compound, symmetry, theory, range-separation parameter [Å⁻¹]
CdGaSbTe, Pmn21, a fit to the RPA's screening (on r2SCAN's bands), 1.13
monoclinic Bi₂In₄Se₉, P2₁/m, a fit to the RPA's screening (on r2SCAN's bands), 1.19
monoclinic Zn₃Mo₂O₉, P2₁/m, a fit to the RPA's screening (on r2SCAN's bands), 1.32
CdIn2F4, I4/mmm, a fit to the RPA's screening (on r2SCAN's bands), 1.21
orthopyroxene MgGeO₃, -, a fit to the RPA's screening (on r2SCAN's bands), 1.39
KAg2SbS4, P3221, a fit to the RPA's screening (on r2SCAN's bands), 1.20
trigonal InSiSe₃, P-31m, a fit to the RPA's screening (on r2SCAN's bands), 1.21
orthorhombic LaInS₃, Pnma, a fit to the RPA's screening (on r2SCAN's bands), 1.31
tetragonal Rb₂ZnSnTe₄, I-42m, a fit to the RPA's screening (on r2SCAN's bands), 1.12
rhombohedral MgSn(BO₃)₂, R-3, a fit to the RPA's screening (on r2SCAN's bands), 1.49
X2-Sc2SiO5, C2/c, a fit to the RPA's screening (on r2SCAN's bands), 1.42
ZnO, F-43m, a fit to the RPA's screening (on r2SCAN's bands), 1.39
calcium ferrite-type CaAl2O4, Pnma, a fit to the RPA's screening (on r2SCAN's bands), 1.50
tetragonal TlInTe₂, I4/mcm, a fit to the RPA's screening (on r2SCAN's bands), 1.16
Ga4Sb2S9, P21/m, a fit to the RPA's screening (on r2SCAN's bands), 1.25
cubic In₃GaO₆, Ia-3, a fit to the RPA's screening (on r2SCAN's bands), 1.41